Computed values

InGaZnO$_{4}$ (amorphous, low density, 4.75 g/cm³), Ga atom (neighbours O at 1.82, 1.84, 1.88 and 1.89 Å; nearest metal In at 2.79 Å; 4.7 Å from the defect) at an O vacancy (charge +1; the missing O was bonded to 3 In and 1 Ga; nearest metals In at 2.0 Å, In at 2.3 Å, In at 2.5 Å, Ga at 2.7 Å and Zn at 3.5 Å)
functional: LAK on r2SCAN geometries
remark: a learned potential made the glass; this form is never the stable one in HSE06
s-orbital spin population in the atom's PAW sphere: 0.004 electrons
α minus β p-electron population in the atom's PAW sphere: 0.003 electrons
d spin density integrated over the atom's PAW sphere: 0.001 electrons

low quartz (silicon(IV) oxide), Si self-interstitial, net spin 0 μB at charge +4 and 1 μB at charge +3, in a metastable form at charge +3
functional: HSE06
remark: one charge is never the lowest (negative U); an unsure charge correction; one vibration describes it poorly; from an extrapolated curve; such values missed their lab check
S (q = +3, from the q = +4 geometry): 130